DFT results

With r2SCAN+rVV10, with independent particles, we obtain for RhTh3Te2 [C2/m] a film's extinction coefficient k at 365 nm of 1.78 and a film's refractive index n at 365 nm of 3.33.

Calculations on AgSn2Te3 [P-3m1] with r2SCAN, with independent particles yield a film's extinction coefficient k at 365 nm of 3.89 and a film's refractive index n at 365 nm of 1.74.

With r2SCAN, with independent particles, we obtain for BiSbSc2 [R-3m, no. 166] a film's extinction coefficient k at 365 nm of 2.57 and a film's refractive index n at 365 nm of 2.75.

Calculations on Al3Ge2NiSc3 [P-62m, no. 189] with r2SCAN, with independent particles yield a film's extinction coefficient k at 365 nm of 2.75 and a film's refractive index n at 365 nm of 3.12.

With r2SCAN with the gap of HSE06, with independent particles, we obtain for HMn3O6 [Cm, no. 8] a film's extinction coefficient k at 365 nm of 0.61 and a film's refractive index n at 365 nm of 2.67.

With r2SCAN, with independent particles, we obtain for AuCuS3 [C2/c, no. 15] a film's extinction coefficient k at 365 nm of 1.14 and a film's refractive index n at 365 nm of 2.63.

With r2SCAN+rVV10, with independent particles, we obtain for ScTe5 [Cmcm, no. 63] a film's extinction coefficient k at 365 nm of 1.67 and a film's refractive index n at 365 nm of 2.58.

With r2SCAN, with independent particles, we obtain for Co2TiSi [Fm-3m] a film's extinction coefficient k at 365 nm of 3.84 and a film's refractive index n at 365 nm of 3.94.

Calculations on cubic AsB with r2SCAN with the gap of HSE06, with independent particles yield a film's extinction coefficient k at 365 nm of 0.00 and a film's refractive index n at 365 nm of 3.41.

Calculations on As2BaOTi2 [P4/mmm, no. 123] with r2SCAN, with independent particles yield a film's extinction coefficient k at 365 nm of 1.84 and a film's refractive index n at 365 nm of 2.90.

Calculations on BaMgO8Si2Sr2 [P-3m1, no. 164] with r2SCAN with the gap of HSE06, with independent particles yield a film's extinction coefficient k at 365 nm of 0.00 and a film's refractive index n at 365 nm of 1.79.

With r2SCAN, with independent particles, we obtain for AlNiTm4 [F-43m, no. 216] a film's extinction coefficient k at 365 nm of 2.78 and a film's refractive index n at 365 nm of 1.75.